DFT results

a-InGaZnO4 at a low density of 5.24 g/cm³, O atom (bonded to 1 In and 2 Ga; 2.70 Å from the defect) at interstitial H (charge +1; as a hydroxyl; nearest metals Ga at 2.5 Å, Zn at 2.7 Å, In at 2.9 Å, Ga at 3.0 Å and In at 3.0 Å) by DFT-r2SCAN (remark: not checked against measurements; a learned potential made the glass; without the cell's charged background, about 0.2 eV higher per unit of positive charge; with the core hole its sign may differ) => initial-state chemical shift of the O 1s binding energy from its mean in the defect-free film 0.39 eV, change in the atom's initial-state O 1s binding energy on introducing the defect 0.23 eV